Calculations on the Y-Cu-Al compound Y₄Cu₃Al₅ in Amm2, no. 38 with DFT-r2SCAN yield a ρ_calc of 5.01 g/cm³, an energy above the convex hull of competing phases of 64 meV per atom, an E_coh of 4.29 eV/atom and a density of states at the Fermi energy of 0.63 per eV per atom.
Calculations on CrRuOs in Ama2 with DFT-r2SCAN yield a formation energy from the elements of 0.12 eV/atom.
Calculations on the Lu-Sc-Au compound Lu₂ScAu₂ in P3̄m1, no. 164 with DFT-r2SCAN yield a magnetization M of 0.00 μB per atom.
Calculations on SnVO4 in Cmmm with r2SCAN+U yield a cell volume per atom of 10.9 Å^3/atom.